Computed values

Ba₃Ta₂S₈ [R3̄m, no. 166]
functional: r2SCAN+rVV10
energy separation between the two highest valence bands: 0.11 eV

K₂Tl₂SnCl₆ [C2/m, no. 12]
functional: r2SCAN+rVV10
energy separation between the two highest valence bands: 1.05 eV

Lu2Mo3O12 [Pbcn]
functional: r²SCAN
energy separation between the two highest valence bands: 0.00 eV

Er₄(Te₄O₁₀)(SO₄)₄ [P1̄, no. 2]
functional: r²SCAN
energy separation between the two highest valence bands: 0.02 eV